{"formula": "4-atom indium nucleus on the clean distorted cubic TaN(100) surface", "case": "lowest-energy geometry found, no chemical reaction with the support", "xc": "PBEsol", "remark": "the same calculation in r2SCAN+rVV10 missed its lab check; a soft, vacancy-free slab, unlike the real crystal", "island binding energy per atom with respect to well-separated adatoms (> 0 if bound) [eV]": 0.29, "detachment energy of one atom to an isolated adatom [eV]": 0.40, "average binding energy per atom of the supported cluster, free-atom reference (positive = bound) [eV]": 2.72, "binding energy relative to separate adsorbed clusters of 2 and 2 atoms (positive if bound) [eV]": 0.27}
{"formula": "CH4 precursor or reactant on an unpassivated monoclinic ZrO2(001) surface", "case": "non-dissociative adsorption, θ = 0.93 nm⁻²", "xc": "HSE06-D3//r²SCAN+rVV10", "remark": "the surface is metastable, as it has a lower form", "E_ads (negative for stable adsorption) [eV]": -0.28}
{"formula": "Ti(CH3)Cl3 on the Si-terminated TiSi2(111) slab (Strukturbericht C54, initial H adatom density 17.6 per nm²)", "case": "supercell area of 1.36 nm²", "xc": "RPBE//rev-vdW-DF2", "remark": "the same calculation in rev-vdW-DF2 missed its lab check on clean surfaces; the surface itself rearranges; the layer rearranges into a higher form than its reference, and a lower one may exist; it may split as it lands; the layer has a lower arrangement that the search missed; the search may have missed a lower arrangement of the layer; may include a further rebuilding of the surface", "adsorption energy (negative values indicate binding) [eV]": 1.29}
{"formula": "perovskite cell of 8 PbTiO3 units with 2 of its titanium atoms replaced by zirconium", "case": "one stress-free SQS supercell, P4mm symmetry, apc ≤ bpc ≤ cpc", "xc": "LDA", "remark": "not checked against measurements; functionals give different forms of the perovskite cell; the cell is polar, so this may be a frozen ferroelectric's response; includes local shifts around the defects", "polarization estimated from nominal ionic charges [μC cm⁻²]": 58.5}
{"formula": "reaction Ir(C2H4)2(Cp)* + H* → Ir(C2H4)2* + CpH* on Si-terminated IrSi(011) (axes b < a < c)", "xc": "rev-vdW-DF2", "remark": "this method puts whole depositions too far uphill", "ΔE_rxn (species adsorbed separately) [eV]": -1.66}
{"formula": "α-cristobalite SiO2(101) with 4.9 single silanols per nm²", "case": "band of the antisymmetric Si-H stretch of SiH2 bonded to Cl and O (one mode per cell) at the reacting site after the step O-SiMe3* + SiH2Cl2 → O-SiH2Cl* + SiMe3Cl (earlier: SiMe3(NMe2) binds at O-H and loses NMe2 as HNMe2), 1.6 nm² cell", "xc": "r²SCAN+rVV10", "remark": "such values missed their lab check in r2SCAN+rVV10; the product may have lower forms", "harmonic wavenumber [cm-1]": 2272, "anharmonicity-corrected wavenumber (Morse model) [cm-1]": 2194, "vibrational wavenumber in the harmonic approximation with hydrogen exchanged for deuterium [cm-1]": 1645}
{"formula": "the aqueous cleavage of the Si-O bond of Si(OSiH3)(OH)2-OSiH3 (a cluster model of SiO2) by HF2⁻", "case": "2 further explicit waters, etchant at 1 mol/L, associative path", "xc": "PBE0-D3(BJ)/SMD//B3LYP-D4", "remark": "this method missed its lab check", "Gibbs free energy of activation ΔG‡ at 25 °C for the greatest climb from the reactants or any previously reached minimum [kJ/mol]": 51.9, "lg(k/s⁻¹) per bond from Eyring theory at 25 °C and c(etchant) = 1 mol/L": 3.7}
{"formula": "aluminum nitride", "case": "Pt_Al center, total magnetization (μB): 1 for q = -2, 0 for q = -3", "xc": "DD-r²SCAN + one-dimensional multiphonon theory with HSE06 coupling", "remark": "the carrier changes its orbital on the way; such values missed their lab check badly, and real capture can be far faster", "direct MPE electron capture cross section at 300 K (initial charge -2) [cm²]": 2.1e-21}
{"formula": "O interstitial at the Σ27 boundary joining (1 -4 1) and (-11 -4 5) planes of two bcc W grains, asymmetric, misorientation 35.4°", "case": "site 80 of 88, sorted from most to least stable with an ML potential, 0.78 solute atoms nm⁻²", "xc": "PBEsol", "remark": "not checked against measurements; it moved off that site as it relaxed", "segregation energy E_seg, referenced to the lowest-energy site in bulk W (negative means segregation is favorable) [eV]": -0.94}
{"formula": "CCCH2CH2CH(O)CO adsorbate on Ir(100)", "xc": "optB88-vdW//rev-vdW-DF2", "remark": "the same calculation in rev-vdW-DF2 missed its lab check", "formation energy relative to CH4(g), H2O(g) and H2(g) [eV]": 5.58}
{"formula": "tetragonal (P42/nmc) Hf0.5Zr0.5O2 with Sc on 3.12% of the cation sites and F on 1.56% of the anion sites", "case": "stress-free, one quasi-random Zr16Hf15ScO63F cell", "xc": "r²SCAN", "remark": "the same calculation in r2SCAN+rVV10 missed its lab check", "E − E_Pca2_1 [meV per formula unit]": 59.3}
{"formula": "H-terminated Si(100)-(2×1) (one H per dimer atom)", "case": "band of the N-C stretch of CH2 bonded to C and N (mixed with the C-C stretch of CH3 bonded to C; the lower in wavenumber of 2 such; one mode per cell) at the reacting site after the step Si-H* + Hf(NEtMe)4 → Si-Hf(NEtMe)3* + HNEtMe, 1.2 nm² surface cell", "xc": "rev-vdW-DF2", "remark": "the product may have lower forms", "bond length averaged over the stretching bonds [Å]": 1.461}
{"formula": "pristine Mo(110)", "case": "C atom (in C10H9Ni; bonded to H and 2 C, and to 2 Mo of the surface) of reacted NiCp2 (split into C10H9Ni (on Mo) and H (on Mo)), areal coverage of 0.89 per square nanometer", "xc": "PBEsol ΔSCF on r²SCAN+rVV10 geometries", "remark": "not checked against measurements; other products may be lower", "work-function-corrected C 1s binding energy shift vs. C with 4 bonded H neighbours in CH4 vapour (Φ of the adsorbate-free surface added) [eV]": -1.97}
{"formula": "monoclinic hafnium oxide", "case": "W_i center, total magnetization (μB): 1 for q = -1, 0 for q = -2", "xc": "HISS", "remark": "such values missed their lab check", "E_rel (q = -1, from the q = -2 geometry) [eV]": 0.83, "Huang–Rhys S of the final charge state -1 after a vertical transition at the geometry of charge state -2": 34, "effective vibrational energy ħΩ of the charge -1 state along the -1/-2 configuration coordinate [meV]": 18, "E_rel (q = -2, from the q = -1 geometry) [eV]": 1.03, "Huang–Rhys S of the final charge state -2 after a vertical transition at the geometry of charge state -1": 44, "effective vibrational energy ħΩ of the charge -2 state along the -1/-2 configuration coordinate [meV]": 18}
{"formula": "NbN", "sg": "P-6m2", "case": "Zn migration by the vacancy mechanism, on N's site, paired with a vacancy of N", "xc": "PBEsol on r²SCAN geometries", "remark": "not checked against measurements; activation energies built on it missed their lab check", "Em in the (001) plane [eV]": 2.80, "upper bound on the migration barrier for three-dimensional diffusion [eV]": 5.34, "highest saddle-point energy for solute jumps, relative to the most stable solute–vacancy pair [eV]": 0.96}
{"formula": "HCl-adsorbed a-InGaZnO4 (6.0 HCl/nm², initially bare surface)", "case": "1.16 nm² supercell", "xc": "r²SCAN+rVV10", "remark": "a rebuilt layer, which a real surface needn't reach; one patch of a glass that a learned potential made", "broken back-bond count per simulation cell": 8}
{"formula": "reaction Ni(dmap)2* → Ni(CH3N(CH3)CH2C(CH3)O)(dmap)* + H* on Al/Ni-terminated NiAl(110) precovered with 1.2 dmap per nm²", "case": "1.64 nm² cell, dmap: 1-dimethylamino-2-propoxide", "xc": "harmonic transition-state theory on r²SCAN+rVV10//rev-vdW-DF2", "remark": "the same calculation in rev-vdW-DF2 missed its lab check on clean surfaces' barriers; the layer has a lower arrangement that the search missed; the search may have missed a lower arrangement of the layer; any barrier to entering the layer is left out; may be too fast, as any rise to the separated fragments isn't counted", "common logarithm of the reaction probability per surface collision from the gas phase at 300 °C, layer blocking not included": 0.0}
{"formula": "wurtzite GaN", "sg": "P63mc", "case": "In on Ga's site next to O on N's site, charge +1, atom: O with 3 Ga at 2.00 to 2.02 Å and 1 In at 2.17 Å, part of the defect", "xc": "PBEsol ΔSCF on r²SCAN geometries", "remark": "such values missed their lab check", "O 1s core-level binding energy shift relative to substitutional O on the N site in charge state +1 [eV]": -0.08}
{"formula": "hexagonal Ti2AlC", "sg": "No. 194", "case": "Cl_i center, Cl incorporated from HCl with loss of H2, at its preferred site coordinated to 2 Ti and 3 Al", "xc": "RPBE on rescaled r²SCAN geometries", "remark": "not checked against measurements", "solution energy E_sol excluding zero-point energy [eV]": 2.08, "impurity solution energy after r2SCAN zero-point correction [eV]": 2.09}
{"formula": "AlH2(CH3)* → AlH(CH3)* + H* step on a θ-CuAl2(101) slab with mixed Al/Cu termination", "xc": "optB88-vdW//rev-vdW-DF2", "remark": "the same calculation in rev-vdW-DF2 missed its lab check", "activation energy from the adsorbed reactant [eV]": 0.23, "ETS relative to the gas-phase reactant [eV]": -1.36}
{"formula": "sapphire (alumina)", "case": "(Zr_Al–C_O) defect complex, spin-1/2 center with charge 0 and roughly C1 symmetry", "xc": "HSE06", "total aluminum spin population [electrons]": 0.03, "total carbon spin population [electrons]": 0.73, "total oxygen spin population [electrons]": 0.16, "total zirconium spin population [electrons]": 0.08}
{"formula": "the aqueous cleavage of the Si-N bond of Si(NH2)2(OH)-NHSiH3 (a cluster model of silicon nitride) by HF with acetic acid", "case": "3 further explicit waters, etchant at 1 mol/L, its parts already together, associative path", "xc": "ωB97M-V/SMD//B3LYP-D4", "remark": "this method missed its lab check", "free energy of the Si–F bond-forming transition state TS1 relative to the isolated reactants at 25 °C [kJ/mol]": -3.5, "Gibbs free energy of the first intermediate (adduct) relative to the separated reactants at 25 °C [kJ/mol]": -54.0, "TS3 free energy referenced to the free reactants (Si-O bond making, 25 °C) [kJ/mol]": -42.5}
{"formula": "amorphous indium gallium oxide with an atomic In:Ga ratio of 1:5", "case": "In atom (bonded to 5 O; to 6 O without the defect; 2.28 Å from the defect) at an O vacancy (charge +2; the missing O was bonded to 1 In and 2 Ga; nearest metals In at 2.3 Å, Ga at 2.5 Å, Ga at 2.9 Å, Ga at 3.1 Å and Ga at 3.3 Å)", "xc": "HSE06 on r²SCAN geometries", "remark": "such values missed their lab check, which had only other elements; a learned potential made the glass; includes a lasting rearrangement of the glass", "quadrupole coupling constant C_Q of ¹¹⁵In [MHz]": -203}
{"formula": "Mg diffusion along the coincidence interface of Ru(0001) with Ti-terminated TiN(111)", "case": "16:13 coincidence cell, rotation angle 13.9°, TiN strained by 0.3% and 0.3%", "xc": "r²SCAN", "remark": "this method missed its lab check; an idealized interface", "Mg–V pair migration energy along [2-1-10] (Ru sites) [eV]": 2.32, "Mg–V pair migration energy along [01-10] (Ru sites) [eV]": 2.32}